First-principles data

Formula & Space group & Method & Result \\
\hline
Pu-Zn compound PuZn2 & Fd-3m & PBEsol+SOC & net spin moment 1.6 μB per atom \\
CoTeBr & P3m1 & r²SCAN+rVV10 & B_0 33 GPa \\